Simulation summary

| Formula | System | Functional | Remark | Result |
|---|---|---|---|---|
| interstitial O near the interfaces of the ZrO2/SiO2/Si(001) structure | 2.4 Å into the amorphous SiO2 from interface 3, the second interface of SiO2 with ZrO2, bonded to 2 Si at charge 0, bonded to 2 Si at charge -2 | HSE06 hybrid DFT | one site in one model; one charge is only metastable; the defect moves or rebonds away from this site; not converged with the cell's size; this method missed its lab check | trap energy ET − EV for the 0/-2 transition, referenced to the Si valence band -0.77 eV; E_CBM(Si) − ε(0/-2) 1.90 eV; 0/-2 CTL referenced to the VBM of amorphous ZrO2 2.53 eV; depth of the (0/-2) defect level below the conduction band edge of amorphous ZrO2 2.54 eV; 0/-2 CTL referenced to the VBM of amorphous SiO2 3.04 eV; depth of the (0/-2) defect level below the conduction band edge of amorphous SiO2 4.43 eV |
| a regular Si-Si bond with added F near the interface of SiO2 on Si(001) (model 2) | 1.9 Å into the Si from interface 1 | HSE06 hybrid DFT | one site in one model; the passivant doesn't stay bonded at the defect; the defect moves or rebonds away from this site; its rebonding leaves an atom further out short of a bond; this method missed its lab check | trap energy ET − EV for the +1/-1 transition, referenced to the Si valence band 0.95 eV |
| interstitial H near the HfO2/Si(001) interface | 0.1 Å into the amorphous HfO2 from interface 2, the lower (001) face of Si against HfO2, bonded to 2 Si at charge +1, bonded to 1 Si at charge -1 | HISS | one site in one model; a metastable level in HSE06; its rebonding leaves an atom further out short of a bond; the same calculation in HSE06 missed its lab check | trap energy ET − EV for the +1/0 transition, referenced to the Si valence band 0.92 eV; trap energy ET − EV for the 0/-1 transition, referenced to the Si valence band 0.38 eV |
| Si vacancy near the interface in a HfO2/SiO2/Si(001) stack | at a depth of 1.7 Å in the Si from interface 1, between its upper (001) surface and SiO2, site bound to 4 Si | TASK | one site in one model; one charge is only metastable; a nearby site is lower; a lower state of another sort isn't counted; the defect moves or rebonds away from this site; includes a wider rearrangement of the stack; the same calculation in HSE06 missed its lab check | trap energy ET − EV for the +2/+1 transition, referenced to the Si valence band -0.11 eV |
| regular Si-Si bond with added OH near the interface of Si4O5N2 on Si(001) | 1.0 Å deep in Si, measured from interface 1 | r2SCAN meta-GGA | one site in one model; a lower structure may be missing; the defect moves or rebonds away from this site; the same calculation in HSE06 missed its lab check | trap energy ET − EV for the +1/-1 transition, referenced to the Si valence band 0.66 eV |
| a Si vacancy near the interface of Al2O3 on Si(001) | 4.6 Å into the Si from interface 1, the upper (001) face of Si against Al2O3, at a site bonded to 4 Si | HSE06 hybrid DFT | one site in one model; a metastable level; the defect moves or rebonds away from this site; a nearby site is lower; a lower state of another sort isn't counted; includes a wider rearrangement of the stack; not converged with the cell's size; this method missed its lab check | trap energy ET − EV for the -1/-2 transition, referenced to the Si valence band 0.56 eV; E_CBM(Si) − ε(-1/-2) 0.56 eV; -1/-2 CTL referenced to the VBM of amorphous Al2O3 2.76 eV; depth of the (-1/-2) defect level below the conduction band edge of amorphous Al2O3 2.67 eV |
| near-interface Pt_Si in the Si3N4/Si(001) system | 3.9 Å deep in Si, measured from interface 1 | HISS | one site in one model; one charge is only metastable | trap energy ET − EV for the +2/+1 transition, referenced to the Si valence band -0.04 eV; trap energy ET − EV for the -1/-2 transition, referenced to the Si valence band 1.65 eV |
| Si monovacancy near the interface between Si2N2O and Si(001) | 0.9 Å into the Si from interface 2, at a site bonded to 1 N + 1 O + 2 Si | HSE06 hybrid DFT | one site in one model; one charge is only metastable; its rebonding leaves an atom further out short of a bond; this method missed its lab check | trap energy ET − EV for the +2/+1 transition, referenced to the Si valence band -0.11 eV; E_CBM(Si) − ε(+2/+1) 1.23 eV; +2/+1 CTL referenced to the VBM of amorphous Si2N2O 1.67 eV; depth of the (+2/+1) defect level below the conduction band edge of amorphous Si2N2O 3.33 eV |